Relaxed structures from a DFT study of a regular Si-O bond near the interface of SiO2 on relaxed Si0.25Ge0.75(001)

They can include metastable forms and reference structures, such as a clean host or a free molecule. Learned potentials proposed many of the starting structures, and made any amorphous part.

A reaction's end (Ge70H6O72Si66), relaxed in HSE06:
214
Lattice="11.2212 0 0 0 11.2212 0 0.0683 0.5976 30.4881" pbc="T T T"
O 10.531 5.574 0.071
O 11.132 0.273 0.368
O 5.38 9.273 0.424
Ge 6.675 1.148 0.483
Ge 1.655 7.394 0.456
O 3.575 11.085 0.456
Si 4.793 4.801 0.716
Si 6.681 6.354 0.728
Si 0.966 1.441 0.809
Si 10.077 10.331 0.827
Si 9.634 4.484 0.876
Si 5.88 8.351 1.687
Si 2.758 0.342 1.822
Ge 5.673 2.907 1.91
Ge 2.898 5.794 1.852
Ge 8.338 0.161 2.016
Ge 0.102 8.607 1.951
Ge 11.057 3.02 2.082
Ge 8.313 5.724 2.321
Ge 4.18 1.573 3.312
Ge 1.466 4.375 3.313
Ge 4.299 7.242 3.255
Ge 7.048 9.787 3.301
Ge 1.586 9.988 3.303
Ge 9.87 7.239 3.41
Ge 9.715 1.572 3.491
Ge 7.018 4.152 3.57
Ge 0.042 0.106 4.716
Si 2.837 2.973 4.731
Si 2.924 8.589 4.728
Ge 5.591 11.27 4.664
Ge 0.038 5.746 4.758
Ge 5.574 5.715 4.753
Si 8.482 8.579 4.8
Si 8.446 2.905 4.971
Ge 1.448 1.559 6.103
Si 4.189 4.324 6.134
Ge 7.071 7.128 6.111
Ge 1.485 7.183 6.098
Si 4.24 9.937 6.136
Si 9.865 9.945 6.135
Ge 7.005 1.445 6.161
Si 9.871 4.343 6.181
Ge 0.045 2.943 7.54
Ge 5.599 2.923 7.516
Ge 2.838 5.723 7.521
Ge 8.468 5.728 7.548
Ge 0.036 8.557 7.523
Ge 5.647 8.552 7.509
Ge 2.855 11.342 7.518
Ge 8.475 11.302 7.544
Ge 7.064 4.288 8.948
Ge 4.241 7.137 8.929
Ge 4.22 1.541 8.979
Ge 9.858 1.525 8.951
Ge 1.466 4.315 8.969
Ge 9.845 7.159 8.973
Ge 1.464 9.928 8.964
Ge 7.075 9.905 8.964
Si 8.491 2.921 10.33
Ge 5.628 5.706 10.344
Si 2.871 8.521 10.328
Si 2.863 2.95 10.373
Ge 0.024 5.699 10.353
Si 8.453 8.548 10.369
Ge 0.03 11.324 10.38
Ge 5.659 11.331 10.357
Ge 7.114 1.549 11.736
Si 4.232 4.323 11.739
Si 9.859 4.274 11.705
Ge 1.466 7.121 11.718
Ge 7.051 7.135 11.736
Si 4.26 9.881 11.671
Si 9.821 9.915 11.727
Ge 1.476 1.55 11.756
Ge 5.693 2.994 13.103
Ge 8.487 5.675 13.062
Ge 5.601 8.535 13.147
Ge 11.206 8.5 13.075
Ge 2.917 11.272 13.052
Ge 0.031 2.954 13.166
Ge 2.839 5.687 13.163
Ge 8.495 11.325 13.165
Ge 4.367 1.46 14.421
Ge 1.422 9.904 14.418
Ge 9.862 7.029 14.526
Ge 9.868 1.554 14.616
Ge 7.089 4.407 14.577
Ge 4.15 7.163 14.598
Ge 7.093 9.877 14.562
Ge 1.46 4.29 14.661
Si 2.935 2.741 15.81
Si 8.531 8.477 15.895
Si 2.675 8.55 15.948
Ge 0.121 11.313 15.944
Si 8.464 2.985 15.962
Ge 5.661 5.861 15.974
Ge 5.743 11.328 15.974
Ge 11.256 5.745 16.124
Si 4.359 4.146 17.01
Si 2.06 0.916 17.104
Si 10.319 9.476 17.091
Ge 3.742 10.373 17.055
Si 7.209 1.542 17.302
Si 0.814 7.764 17.266
Si 7.067 7.323 17.36
Ge 9.908 4.165 17.518
H 3.278 4.901 17.648
H 10.926 3.132 18.024
O 8.39 0.868 18.255
O 7.736 6.205 18.318
O 6.483 8.463 18.405
Si 5.539 2.698 18.454
H 3.953 10.023 18.525
O 9.88 9.92 18.619
O 1.856 1.133 18.748
O 0.988 7.584 18.933
O 4.427 1.595 18.952
Si 8.835 5.479 19.242
H 2.853 6.829 19.25
Si 8.973 11.047 19.344
O 3.249 5.96 19.356
Si 2.998 1.81 19.676
O 2.676 3.383 19.708
O 6.132 3.358 19.8
O 9.869 6.617 19.791
Si 6.632 9.084 19.895
O 0.802 5.197 20.033
O 7.667 10.32 19.977
Si 0.223 6.717 20.086
Si 2.374 4.867 20.181
O 9.915 0.589 20.44
O 5.167 9.569 20.409
O 8.06 4.892 20.544
Si 6.616 4.302 20.993
O 7.138 7.973 20.973
O 3.117 1.234 21.167
O 5.456 5.401 21.23
O 0.549 7.32 21.549
O 3.865 7.518 21.492
O 2.862 5.049 21.711
Si 4.411 9.017 21.74
Si 10.555 11.496 21.907
Si 4.158 5.993 21.972
O 3.182 9.985 22.109
O 0.947 11.505 22.096
O 10.08 9.988 22.193
O 6.812 3.411 22.314
Si 2.553 11.471 22.311
Si 6.944 8.02 22.583
O 5.576 8.868 22.882
O 9.932 1.291 22.988
Si 0.465 7.016 23.14
O 6.902 6.517 23.152
O 8.161 8.703 23.337
O 10.958 5.605 23.411
Si 9.649 9.219 23.53
O 4.287 5.985 23.582
O 3.046 0.729 23.777
Si 6.569 3.03 23.859
O 1.906 7.074 23.852
O 10.756 8.114 23.852
O 5.199 2.209 24.031
O 7.727 2.002 24.314
Si 9.338 2.001 24.309
O 9.803 3.523 24.27
Si 10.078 5.045 24.645
Si 7.119 5.938 24.649
Si 3.136 6.401 24.641
O 6.565 4.412 24.719
Si 4.054 1.425 24.845
O 9.557 10.184 24.784
O 8.715 5.878 24.889
O 2.671 5.083 25.428
O 9.85 1.308 25.684
O 3.204 2.523 25.654
O 6.414 6.979 25.684
O 3.792 7.467 25.654
O 4.697 11.611 25.93
O 10.93 5.117 26.004
Si 10.197 10.981 25.995
O 0.584 10.779 26.086
Si 3.197 3.931 26.418
Si 5.159 7.634 26.504
O 5.254 9.21 26.877
O 4.642 4.306 27.028
Si 4.487 10.611 27.201
O 2.885 10.41 27.344
O 9.564 10.374 27.357
Si 1.409 11.015 27.467
Si 10.719 5.051 27.591
O 2.224 3.822 27.673
O 1.335 1.369 27.765
O 5.069 6.775 27.873
O 9.219 5.549 27.954
O 10.958 3.536 28.147
Si 5.242 5.199 28.226
O 6.789 4.742 28.341
O 0.566 6.078 28.256
Si 1.187 2.839 28.388
O 0.625 10.233 28.646
O 4.999 11.198 28.64
Si 10.288 9.762 28.669
O 10.339 8.159 28.8
Si 8.064 5.403 29.068
Si 0.151 7.078 29.464
O 4.512 4.961 29.646
H 7.429 2.287 29.721
O 7.538 6.802 29.741
O 1.562 2.775 29.946
O 9.491 10.352 29.935
O 8.662 4.445 30.249
Si 5.09 11.323 30.277
H 2.731 9.011 30.414
